Calculated properties

formula, case, functional, remark, "E_seg^FS of an interstitial solute from bulk Mo, solute kept at its as-cleaved position (negative = bound) [eV]"
H at the Σ13 (431) symmetric tilt grain boundary about [-111] in bcc Mo, solute concentration at the boundary of 1 atom/1.01 nm², r²SCAN, not checked against measurements, -1.43